Ti2CN (P4/mmm); PBEsol; volume: 10 Å³ per atom
HfInC2 (P2/m); PET-OMAD-S (machine-learned potential); shear modulus (Hill average): 86.98 GPa; Young's modulus (Hill average): 225.3 GPa; highest zone-centre vibration of the computed cell: 616.0 cm⁻¹
zircon-type LaPO4, substitutional chlorine impurity at the oxygen site, 1-in-24 replacement; PBEsol; theoretical widest gap near the Fermi level: 2.160 eV; theoretical gap between filled and empty levels: 1.083 eV [experiment: undoped LaPO4 (P21/c): band gap 8.7 eV]
L10 AuAg (P4/mmm), (110) surface, 6.2 Å film; PBE; mean distance to the nearest neighbour: 2.890 Å; distance between the film's outermost nuclei: 4.163 Å; shortest distance between two atoms: 2.863 Å
ZnFeTe2 (P-3m1), (11-20) surface, 10.4 Å film; PBEsol (remark: doubtful); surface energy: 0.7 J/m²
W2CrMoO12 (Cm); rVV10; theoretical smallest direct gap: 1.173 eV
trigonal Se (P3221), neutral Se vacancy, 27-atom cell, from the pure elements; PBEsol+D3 (remark: doubtful: it includes the strain energy of another functional's geometry); formation energy: 1.5 eV
(010)-oriented NiPtCo2Fe2 surface (Amm2), thickness t = 3.6 Å; r2SCAN; work function: 4.6 eV